First-principles data

crystal	space group	case	theory	remark	result
antiferrodistortive strontium titanate	-	Ni(Ti) defect, net spin 0 μB at charge 0 and 1 μB at charge -1	HSE06	one charge is never the lowest (negative U); depends on the cell's size; may include a distortion of the host itself	(0/-) defect level above the top of the valence band 0.89 eV; (0/-) defect level below the bottom of the conduction band 2.47 eV
zinc-blende SiGe	F-43m	Ag on Si's site, an ordered alloy, charge -2, spin 1/2, about C1 symmetry, nucleus: Ag with 4 Ge at 2.44 to 2.49 Å, part of the defect, 2.49 Å from the atom with the most spin	PBEsol on HSE06 geometries	transition-metal guests' couplings missed their lab check; the orbital term is left out, and may be large	Fermi contact term a for ¹⁰⁷Ag 2.56 MHz; anisotropic ¹⁰⁷Ag hyperfine constant b (A∥ = a + 2b) -10.2 MHz
amorphous In-Ga-Zn oxide (In:Ga:Zn = 1:4:1)	-	Ga atom (with a share of the trapped electrons; neighbours O at 1.92, 1.96 and 1.98 Å; nearest metal In at 2.78 Å; 1.61 Å from the defect) at an O vacancy (charge 0; the missing O was bonded to 3 In and 1 Ga; nearest metals Ga at 1.6 Å, In at 1.8 Å, In at 2.6 Å, In at 2.7 Å and Ga at 3.2 Å)	HSE06 ΔSCF on r²SCAN geometries	not checked against measurements; a learned potential made the glass	Ga 2p core-level binding energy shift relative to the Ga average in the defect-free film -0.18 eV
alpha-quartz GeO2	P3121	Y on Ge's site, charge 0, spin 1/2, about C1 symmetry, nucleus: Ge with 4 O at 1.73 to 1.81 Å, 1.81 Å from the atom with the most spin	DD-PBE0 on HSE06 geometries	a lower, rearranged state exists; the isotropic part lacks core polarization	a_iso(⁷³Ge) 20.7 MHz; anisotropic ⁷³Ge hyperfine coupling constant b (A∥ = a + 2b) 0.52 MHz